Computed values

With rVV10, we obtain for trigonal FeTaTe₂ (P3m1) (parallel spin alignment) a calculated band gap of 0.00 eV.
With PET-OMAD-S (machine-learned potential), we obtain for trigonal HfN₃TaV (P3m1) a volume of 10.1 Å³/atom.
Calculations on hexagonal BiTi (P6₃/mmc) (NiAs-type starting geometry) with HSE06 (remark: doubtful: it includes the strain energy of another functional's geometry) yield an energy relative to the CsCl type structure of -262.6 meV/atom.
Calculations on monoclinic Be₂Cd₃STe₄ (Cm) with r²SCAN (remark: doubtful) yield a hole mass (harmonic mean over directions) of 0.324 m_e.